We ran PET-MAD-S 1.6 (machine-learned potential) on WMoN2 in Pmm2 (+4.5% shear strain between [010] and [100]) and found that its energy relative to the unstrained cell is 5.829 meV/atom and its shear stress is 4.406 GPa. We ran DFT (LDA) on SnSSe in P2/m, monoclinic and found that its theoretical smallest direct gap is 0.776 eV.